Computed values

O diffusion along the coincidence interface of Ir(111) with bcc Ta(110), matched at 6:5 surface cells, rotated by 19.5°, Ta strained by 0.8% and -1.3% by RPBE (remark: the same calculation in r2SCAN missed its lab check; an idealized interface; the defect probably lies lower away from the interface) → energy of the interstitial O above the most stable state of O there 0.00 eV
O diffusion along the coincidence interface of Rh(111) with N-terminated wurtzite AlN(000-1), matched at 4:3 surface cells, rotated by 30°, AlN strained by -0.1% and -0.1% by PBEsol (remark: the same calculation in r2SCAN missed its lab check; an idealized interface; metastable, as the host can rebuild around the defect) → energy of the interstitial O above the most stable state of O there 0.92 eV